Formula & Case & Theory & Remark & Result \\
\hline
RhCl(CO) adsorbate on Rh(100) & - & RPBE//rev-vdW-DF2 & the same calculation in rev-vdW-DF2 missed its lab check & formation energy (against Rh(s), CH4(g), H2O(g), HCl(g) and H2(g)) 0.74 eV \\
O interstitial near the interface of SiO$_{2}$ and Si$_{0.5}$Ge$_{0.5}$(001) strained to Si & 0.9 Å into the Si0.5Ge0.5 from interface 2, bonded to 1 Ge + 1 Si at charge 0, bonded to 2 Si at charge -2, Fermi level at the VBM of Si0.5Ge0.5, against O2 molecules & HSE06 & one site in one model; its rebonding leaves an atom further out short of a bond; its depth differs with its charge; not checked against measurements & formation energy (charge -1) -1.53 eV; formation energy (charge -2) -0.69 eV \\
interstitial O in amorphous Ga-Zn oxide (Ga:Zn = 1:5) & at a site where it rests at charge 0 as a peroxide ion, with O bonded to Ga at 1.93 Å, Zn at 2.03 Å, Zn at 2.18 Å, and O bonded to Zn at 2.07 Å, Ga at 2.25 Å, Fermi level at the conduction band minimum, against ½O2 & DD-PBE0 & a learned potential made the glass; not checked against measurements, and a related check on crystals missed; a single hole may be bound too weakly; one site in one model; includes a lasting rearrangement of the glass & formation energy (charge -1) -0.39 eV \\
H interstitial near where SiO$_{2}$ meets the (1$\bar{1}$00) face of GaN & 3.5 Å into the amorphous SiO2 from interface 2, bonded to 1 O at charge +1, bonded to 1 Si at charge -1, Fermi level at the VBM of GaN, against H2 molecules & HSE06 & one site in one model; not checked against measurements & formation energy (charge 0) 2.36 eV; formation energy (charge -1) 3.76 eV \\
interstitial O near the interface of amorphous Al2O3 on amorphous InGaZn4O7 & 0.1 Å into the amorphous Al2O3 from interface 1, bonded to 2 O at charge +2, bonded to 2 Al + 3 Zn at charge -2, Fermi level at the VBM of amorphous InGaZn4O7, against O2 molecules & HISS & one site in one model; the defect moves or rebonds away from this site; not converged with the cell's size; not checked against measurements & formation energy (charge -1) 3.24 eV \\
CHCHCHC adsorbed on Al/Cu-terminated θ-CuAl2(101) & - & optB88-vdW//rev-vdW-DF2 & the same calculation in rev-vdW-DF2 missed its lab check & formation energy (against CH4(g) and H2(g)) 5.25 eV \\
SiH3SiHSiH3 adsorbed on Si-terminated tetragonal MoSi2(112) precovered with 1.8 C6H6 per nm² & 1.65 nm² cell & optB88-vdW//rev-vdW-DF2 & the same calculation in rev-vdW-DF2 missed its lab check on clean surfaces & formation energy (against SiH4(g) and H2(g)) -1.03 eV \\
CH$_{2}$CH$_{2}$OH adsorbed on Ru(0001) already carrying 5.9 Cl adatoms per square nanometre & slab area 1.02 × 10⁻¹⁴ cm² per cell & optB88-vdW//rev-vdW-DF2 & the same calculation in rev-vdW-DF2 missed its lab check on clean surfaces & formation energy (against CH4(g), H2O(g) and H2(g)) 1.20 eV; change in adsorption energy from the clean surface (positive if weaker) -0.02 eV \\
interstitial H near the interface of amorphous HfO2 on monolayer MoS2 & 0.4 Å into the monolayer MoS2 from interface 2, bonded to 1 O at charge +1, bonded to 1 S at charge -1, Fermi level at the VBM of monolayer MoS2, against H2 molecules & r²SCAN+rVV10 & one site in one model; not checked against measurements & formation energy (charge +1) -2.28 eV; formation energy (charge 0) 1.54 eV; formation energy (charge -1) 2.99 eV \\
Al(CH$_{3}$)(ads) on (Al,Rh)-terminated RhAl(110) with C preadsorbed at 8.9 nm⁻² & slab area 1.01 × 10⁻¹⁴ cm² per cell & r²SCAN+rVV10//rev-vdW-DF2 & the same calculation in rev-vdW-DF2 missed its lab check on clean surfaces; the surface itself rearranges; the layer rearranges into a lower form than its reference; may include a further rebuilding of the surface; the layer is metastable & formation energy (against Al(s), CH4(g) and H2(g)) -1.85 eV; change in adsorption energy from the clean surface (positive if weaker) -0.84 eV \\
substitutional nitrogen (N_O) near the interface in an amorphous Al$_{2}$O$_{3}$-on-InGa$_{3}$Zn$_{2}$O$_{8}$ stack, both layers amorphous & 6.3 Å into the amorphous InGa3Zn2O8 from interface 1, at a site bonded to 1 Ga + 2 In + 1 Zn, Fermi level at the VBM of amorphous InGa3Zn2O8, against N2 molecules and O2 molecules & r2SCAN & one site in one model; not checked against measurements & formation energy (charge 0) 4.70 eV; formation energy (charge -1) 6.01 eV \\
Ga at the As site near the GaAs(110) interface with HfO$_{2}$ on top & 7.3 Å into the GaAs from interface 1, the upper (110) face of GaAs against HfO2, at a site bonded to 4 Ga, Fermi level at the VBM of GaAs, against α-Ga and grey As & r2SCAN & one site in one model; not checked against measurements & formation energy (charge +2) 3.24 eV; formation energy (charge +1) 2.58 eV; formation energy (charge 0) 2.45 eV; formation energy (charge -1) 2.63 eV; formation energy (charge -2) 3.10 eV \\
Si on Ga's site near the interface of Si3N4 on the polar faces of Al0.25Ga0.75N & 5.8 Å into the Al0.25Ga0.75N from interface 1, the metal face, (0001), of Al0.25Ga0.75N against Si3N4, at a site bonded to 4 N, Fermi level at the VBM of Al0.25Ga0.75N, against Si and α-Ga & HISS & one site in one model; a hybrid's energy for a metal is a doubtful reference; not checked against measurements & formation energy (charge +1) -3.85 eV \\
atomic O adsorbed on Al/Cu-terminated η2-CuAl(001) (axes b < c < a) & - & r²SCAN+rVV10//rev-vdW-DF2 & the same calculation in rev-vdW-DF2 missed its lab check & formation energy (against H2O(g) and H2(g)) -1.16 eV \\
SiHCl$_{2}$ adsorbate on delta-Ni$_{2}$Si(100) indexed with b < a < c, Ni termination, precovered with CH$_{2}$CHCH$_{2}$ at 2.9 nm⁻² & slab area 1.05 × 10⁻¹⁴ cm² per cell & rev-vdW-DF2 & this method missed its lab check on clean surfaces & formation energy (against HCl(g), SiH4(g) and H2(g)) -2.67 eV; change in adsorption energy from the clean surface (positive if weaker) 0.71 eV \\
a Si vacancy near the interface of HfO2/SiO2 on Si0.75Ge0.25(001) strained to Si & 3.1 Å into the Si0.75Ge0.25 from interface 4, the lower (001) face of Si0.75Ge0.25 against SiO2, at a site bonded to 2 Ge + 2 Si, Fermi level at the VBM of Si0.75Ge0.25, against Si & HSE06 & one site in one model; a nearby site is lower; a lower state of another sort isn't counted; not checked against measurements & formation energy (charge 0) 3.63 eV \\